Calculated properties

According to r2SCAN+rVV10, TlAgScCl5 (space group C2/c, no. 15) has a principal component of the electric field gradient at the thallium site of 8.61 ×10²¹ V/m², a (Vxx − Vyy)/Vzz at the Tl site of 0.79, a principal component of the electric field gradient at the silver site of -6.10 ×10²¹ V/m², a (Vxx − Vyy)/Vzz at the Ag site of 0.71, a principal component of the electric field gradient at the scandium site of 2.10 ×10²¹ V/m² and a (Vxx − Vyy)/Vzz at the Sc site of 0.96. At the DFT (r2SCAN) level, Mg3Pd3Ga (space group R-3m, no. 166) shows an elastic stiffness constant C11 of 156 GPa, an elastic stiffness constant C12 of 82.6 GPa, an elastic stiffness constant C13 of 61.8 GPa, an elastic stiffness constant C33 of 148 GPa, an elastic stiffness constant C44 of 24.9 GPa and an elastic stiffness constant C14 of 14.2 GPa. According to r2SCAN+rVV10, Cs4In3PuBr12 (space group Im-3m, no. 229) has a saturation magnetisation μ_0M_s of 0.078 T and an electron spin polarisation at εF of 35 %. According to r2SCAN+rVV10, RbGd2Ag3Te5 (space group Cmcm, no. 63) has a Gd NQCC (absolute value) of 166 MHz and a highest-frequency Gd NQR line of 85.5 MHz.